Computed values

With HSE06, we obtain for Fe on Ga's site next to Ge on Ga's site in wurtzite GaN [P63mc] (charge 0, spin 2, about C1 symmetry, nucleus: Ga with 4 N at 1.90 to 2.00 Å, 3.17 Å from the atom with the most spin) (remark: the sign means little, as η is near 1) an e²qQ/h for ⁶⁹Ga of 17.9 MHz and an electric field gradient asymmetry parameter of 0.90.